Compound, Symmetry, Theory, Result
TlCuIn2Te4, No. 82, r2SCAN, calculated band gap E_g 0.00 eV
CsFe2As2, No. 139, r2SCAN, density 5.39 g/cc; E_compound − E_competing phases -80 meV per atom; cohesive energy 3.56 eV atom⁻¹